Calculated properties

Within HSE06 on r2SCAN+rVV10 geometries, La-doped ferroelectric orthorhombic HfO$_{2}$ (Pca2_1, 12.5% of cation sites) with charge-compensating vacancies on 3.12% of the O sites and the dopants successively filling adjacent cation planes perpendicular to the a axis (stress-free, Hf28La4O62 cell, uniform polarization reversal through the tetragonal structure) (remark: not checked against measurements; the tetragonal structure is distorted; the reversed state isn't stable) is found to have an E$_{b}$ to reach the tetragonal phase of 41.8 meV per formula unit.
Within r2SCAN+rVV10, Ge/Ce co-substituted Pca2₁ ZrO$_{2}$ (Ge on 6.25% of cation sites, Ce on 6.25% of cation sites) (stress-free, one quasi-random Zr28Ge2Ce2O64 cell, uniform polarization reversal through the tetragonal structure) (remark: not checked against measurements; the reversed state isn't stable) is found to have an E$_{b}$ to reach the tetragonal phase of 2.3 meV per formula unit.